Compound	System	Method	Cerium–chlorine bond length [Å]	d_min(Ce–OH2) [Å]	Longest Ce–water bond distance [Å]
[CeCl(H2O)7]³⁺ complex in water	square antiprismatic, singlet	B3LYP-D4/C-PCM with no outer waters	2.592	2.421	2.461